Calculations on neutral iron on the phosphorus site in ordered LiFeP$_{0.5}$As$_{0.5}$ (Cmm2, no. 35) (in-plane strain: +1% biaxial, plane: (110), cell size: 24 atoms, μ$_i$ = μ$_i$(pure element)) with SevenNet-l3i5 (machine-learned potential) yield a defect formation enthalpy ΔH$_f$ of 3.04 eV.